Simulation summary

formula; space group; case; theory; remark; result
Ba2LaRuO6; P-1; S dopant on an O site (site 1 of 3), 1 in 24; r²SCAN; not the ground state; "lattice constant a 6.179 Å; lattice constant b 6.129 Å; lattice constant c 6.052 Å; mean distance from the doped site to its nearest neighbour 2.310 Å; change in volume per atom 2.132 %"
SrZnSb2; P4/nmm; K dopant on a Sr site, 1 in 8; r²SCAN; -; "lattice constant a 4.381 Å; lattice constant c 11.77 Å; mean distance from the doped site to its 12 nearest neighbours 3.606 Å; change in volume per atom 0.875 %"
BaAu4As2; C2/m; -; r²SCAN; -; "lattice constant a 9.082 Å; lattice constant b 6.743 Å; lattice constant c 6.414 Å; density 10.31 g/cm³; mean distance to the nearest neighbour 2.623 Å; β of the conventional cell 118.2 °"
Hf2Ti2SSe7; P3m1; Sc substituting for Ti (site 2 of 2), 12.5% Sc; r²SCAN+D3(BJ); -; "lattice constant a 3.655 Å; lattice constant c 24.09 Å; mean distance from the doped site to its 6 nearest neighbours 2.656 Å; change in volume per atom 0.096 %"